Calculated properties

[evGW@r2SCAN] ordered Ba0.75Ca0.25Se (Cmmm, #65): computed E_g = 3.56 eV
[HSE06] Ta2NbV3C3 (P3m1, #156): computed E_g = 0.00 eV
[HSE06] LaRh2B2O (I4/mmm), +4.5% shear strain between [110] and [001]: computed E_g = 0.00 eV
[DD-PBE0] Mg4BiSbAs2O12 (Amm2, #38): computed E_g = 5.53 eV
[HISS] ScPt2Cd (Fmmm, #69): computed E_g = 0.00 eV
[WC] ordered MgS0.5Se0.5 (P-4m2, #115), uniaxially strained by -2.4% along [001]: computed E_g = 2.74 eV
[SCAN] RbY2TlSe4 (P-6m2, #187): computed E_g = 2.10 eV
[r2SCAN] In4GaSb5 (R3m): computed E_g = 0.00 eV [experiment: Ga0.2In0.8Sb (alloy, F-43m): band gap 0.23 eV (polycrystal, 300 K, electrical and optical)]